DFT results

When an In atom (bonded to 5 O and 1 H; to 5 O without the defect; 2.28 Å from the defect) at interstitial H (charge -1; as H on metal; nearest metals In at 1.9 Å, In at 2.0 Å, In at 2.3 Å, Ga at 3.2 Å and In at 3.3 Å) in amorphous In-Ga mixed oxide with a molar In-to-Ga ratio of 2:1 is calculated with LAK on r2SCAN geometries (remark: such values missed their lab check, which had only other elements; a learned potential made the glass; usually not the lowest form at this charge), the ¹¹⁵In quadrupole coupling C_Q (eQV_zz/h) is 338 MHz.
We ran r2SCAN on an In atom (bonded to 5 O; to 6 O without the defect; 2.82 Å from the defect) at an O vacancy (charge 0; the missing O was bonded to 4 In; nearest metals In at 1.9 Å, In at 2.1 Å, In at 2.3 Å, In at 2.8 Å and In at 3.9 Å) in amorphous In2O3 (remark: such values missed their lab check, which had only other elements; a learned potential made the glass; the structure isn't a minimum in HSE06; it may ionize in a larger cell) and found that its ¹¹⁵In quadrupole coupling C_Q (eQV_zz/h) is 293 MHz and its electric field gradient asymmetry parameter is 0.54.
When an In atom (bonded to 5 O; 3.98 Å from the defect) at an O vacancy holding one H (charge +1; as H on metal; the missing O was bonded to 3 In and 1 Zn; nearest metals Zn at 2.0 Å, In at 2.1 Å, In at 2.2 Å, In at 2.8 Å and In at 3.5 Å) in amorphous In-Zn mixed oxide with a molar In-to-Zn ratio of 2:1 is calculated with HSE06 on r2SCAN geometries (remark: such values missed their lab check, which had only other elements; a learned potential made the glass; the sign means little, as η is near 1), the ¹¹⁵In quadrupole coupling C_Q (eQV_zz/h) is 113 MHz.
We ran HSE06 on r2SCAN geometries on an In atom (bonded to 5 O at 2.08 to 2.23 Å) in amorphous In-Ga-Zn oxide (In:Ga:Zn = 3:2:1) (defect-free, quenched sample 5) (remark: such values missed their lab check, which had only other elements; a learned potential made the glass; the sign means little, as η is near 1) and found that its ¹¹⁵In quadrupole coupling C_Q (eQV_zz/h) is 234 MHz.
When an In atom (bonded to 5 O; to 6 O without the defect; 2.41 Å from the defect) at an O vacancy holding one H (charge +1; as H on metal; the missing O was bonded to 3 In and 1 Ga; nearest metals Ga at 2.0 Å, In at 2.1 Å, In at 2.2 Å, In at 2.4 Å and In at 3.6 Å) in amorphous In-Ga oxide (In:Ga = 3:1) is calculated with HSE06 on r2SCAN geometries (remark: such values missed their lab check, which had only other elements; a learned potential made the glass), the ¹¹⁵In quadrupole coupling C_Q (eQV_zz/h) is -132 MHz.